| Formula | Space group | System | Functional | Result | expt. |
|---|---|---|---|---|---|
| Mo<sub>2</sub>MnB<sub>2</sub> | P4/mbm, no. 127 | - | r2SCAN | volume 10.7 Å³/atom | - |
| BaSbP | P2<sub>1</sub>/m, no. 11 | - | r²SCAN+rVV10 | energy of formation -0.93 eV/atom | - |
| KCaZr<sub>2</sub>F<sub>11</sub> | Immm, no. 71 | - | r2SCAN | net moment 0.00 μB/atom | - |
| Na<sub>2</sub>H<sub>2</sub>F<sub>3</sub>(HF<sub>2</sub>) | Cm, no. 8 | - | DD-r²SCANH | excess of the least direct gap over the band gap by DD-r2SCANH 0.00 eV | - |
| Tm<sub>2</sub>PdPt<sub>5</sub>B<sub>2</sub> | P4mm, no. 99 | - | PBE | shear modulus 35.3 GPa; Young's modulus 99 GPa | - |
| CsRbPdI<sub>6</sub> | F-43m, no. 216 | - | HSEsol | energy of formation -0.88 eV/atom | - |
| Cu2SiSe3 | Cc | - | HSEsol | calculated least direct gap 1.54 eV; density 5.34 g/cm³; energy above competing phases -22 meV/atom | density 5.15 g/cm³ (β, monoclinic) |
| SbO<sub>2</sub>F | Cmc2<sub>1</sub>, no. 36 | - | r²SCAN+rVV10 | density 5.82 g/cm³; cohesive energy 4.10 eV/atom | - |
| Mn2H | P-3m1 | - | PBE | volume 7.7 Å³/atom | - |
| LaLuOSe<sub>2</sub> | P2<sub>1</sub>/m, no. 11 | - | r²SCAN+rVV10 | energy of formation -2.86 eV/atom | - |
| Cu<sub>2</sub>CdI<sub>4</sub> | I-42m, no. 121 | - | DD-r²SCANH with spin-orbit coupling | excess of the least direct gap over the band gap by DD-r2SCANH 0.00 eV | - |
| Cr4ZnSb4Te | R3m | - | r2SCAN | energy of formation -0.20 eV/atom | - |
| Ga<sub>2</sub>CrS<sub>2</sub>Cl<sub>2</sub> | Cm, no. 8 | bands: r2scan, kelvin: 600 | r²SCAN+DMFT on the frontier bands at 600 K | instantaneous local moment along one axis by DMFT on the frontier bands 3.99 μB | - |
| Rb<sub>3</sub>TaS<sub>4</sub> | Pnma, no. 62 | - | r²SCAN+rVV10 | energy of formation -1.50 eV/atom | - |
| NaFe<sub>2</sub>Cl<sub>7</sub> | C2/c, no. 15 | - | r²SCAN+U+rVV10 | net moment 0.00 μB/atom | - |
| Mn<sub>3</sub>W<sub>2</sub>Cl<sub>12</sub> | P31m, no. 157 | - | r²SCAN+U+rVV10 | density 3.96 g/cm³; energy above competing phases 55 meV/atom | - |
| La<sub>2</sub>TiVO<sub>6</sub> | C2/m, no. 12 | - | r²SCAN+U | calculated least direct gap 1.17 eV | - |
| Tl<sub>2</sub>PbO<sub>2</sub> | Pna2<sub>1</sub>, no. 33 | - | r²SCAN+rVV10 | shear modulus 13 GPa; Young's modulus 34 GPa | - |
| NaCrVF<sub>6</sub> | R3, no. 146 | - | r²SCAN+U | density 3.43 g/cm³ | - |
| CoSn-type TaN | - | - | PBE | energy of formation -0.71 eV/atom | formation enthalpy -1.28 eV/atom (B35 type, 298 K) |
| CaS2O6 | R-3 | - | r2SCAN | net moment 0.00 μB/atom | - |
| KOsF<sub>6</sub> | R-3, no. 148 | - | HSE06 | calculated least direct gap 3.80 eV | - |
| Cs<sub>2</sub>O | Fd-3m, no. 227 | - | r²SCAN+rVV10 | density 4.87 g/cm³; energy above competing phases -150 meV/atom; cohesive energy 2.66 eV/atom | Cs2O (CdI2 type): cohesive energy 173 kcal/mol; Cs2O (R-3m): density 4.65 g/cm³ |
| CuOsF6 | R-3 | - | r2SCAN | net moment 0.38 μB/atom | - |
| NbRhGe | Pnma, no. 62 | compare: elements | RPBE | band gap in RPBE 0.00 eV | - |
| CuMn<sub>2</sub>F<sub>6</sub> | P2<sub>1</sub>/c, no. 14 | - | r²SCAN+U | energy of formation -2.57 eV/atom | - |
| ordered LuSn<sub>1.5</sub>Ge<sub>0.5</sub> | I4<sub>1</sub>md, no. 109 | - | r2SCAN | energy above competing phases 31 meV/atom; states at Fermi level 0.38 per eV per atom | - |
| YIrB | P213 | - | PBE | net moment 0.00 μB/atom | - |
| Li4Ca3F10 | I4/mmm | - | r2SCAN | net moment 0.00 μB/atom | - |
| CoFeO<sub>2</sub>(OH)<sub>2</sub> | P2<sub>1</sub>/c, no. 14 | - | r2SCAN | energy of formation -1.31 eV/atom | - |
| Mn<sub>3</sub>SnH | Pm-3m, no. 221 | - | r2SCAN | density 7.28 g/cm³; energy above competing phases -46 meV/atom; cohesive energy 3.16 eV/atom; states at Fermi level 0.30 per eV per atom | - |
| BaPbLaFeO<sub>6</sub> | P2<sub>1</sub>, no. 4 | - | r²SCAN+U | volume 13.9 Å³/atom | - |